DFT results

[r2SCAN+rVV10] (001) surface of hydroxylated monoclinic HfO₂, 7.6 bridging OH groups per nm², following adsorption of 0.9 HCl per nm², 1.05 nm² cell: pre-modification mean Bader charge of surface Hf that becomes bonded to 1 added Cl = 2.69 e, post-modification mean Bader charge of surface Hf bound to 1 added Cl = 2.72 e, ⟨d(Hf–O)⟩ of the intact back bonds before modification for surface Hf bonded to 1 of the added Cl atoms = 2.093 Å, mean d(Hf–O) of intact back bonds, post-modification, surface Hf with 1 added Cl = 2.130 Å